First-principles data

Calculations on tetragonal ordered In0.2Al0.8P in I-4 with DFT-PBEsol yield a calculated direct gap Eg,dir of 1.971 eV.
Calculations on rhombohedral Li7TaO6 in R3 with GW (G0W0@PBE) yield a calculated direct gap Eg,dir of 6.963 eV.
With r2SCAN50, we obtain for YAlPAs in Cc (remark: doubtful) a calculated direct gap Eg,dir of 2.391 eV.
With PBE0, we obtain for orthorhombic gallium(III) selenide a calculated direct gap Eg,dir of 2.358 eV. Measurements on Ga2Se3 (α, sphalerite, F-43m) find a smallest direct gap of 2.1 eV.
Calculations on tetragonal NaLiSrSiO4 in I-4 (-1% isotropic strain within the (001) plane) with evGW0@r2SCAN yield a calculated direct gap Eg,dir of 7.999 eV.
Calculations on monoclinic ScPSe3 in P21/m with DFT-r2SCAN yield a calculated direct gap Eg,dir of 0.574 eV.
With DFT-r2SCAN, we obtain for tetragonal CuInSiS4 in I-4 a calculated direct gap Eg,dir of 1.897 eV.
With GW (G0W0@r2SCAN), we obtain for cubic RhBiSe in P213 a calculated direct gap Eg,dir of 1.175 eV.
With DFT-HSE06, we obtain for monoclinic LuScSe2O6F2 in Pm a calculated direct gap Eg,dir of 5.411 eV.
With DFT-r2SCAN, we obtain for tetragonal GaAl4N2P3 in I-4m2 (-1.2% isotropic strain within the (001) plane) (remark: doubtful: the gap is so narrow that the bands may be crossed or inverted) a calculated direct gap Eg,dir of 0.092 eV.
Calculations on InAl4Sb5 in I-4m2 (-1.6% biaxial strain in the (001) plane) with DFT-r2SCAN yield a calculated direct gap Eg,dir of 1.416 eV.
Calculations on trigonal Pb3HgS2Te2 in P3m1 (at the lattice parameters of Cd3HgS2Te2) with OFR2 yield a calculated direct gap Eg,dir of 0.361 eV.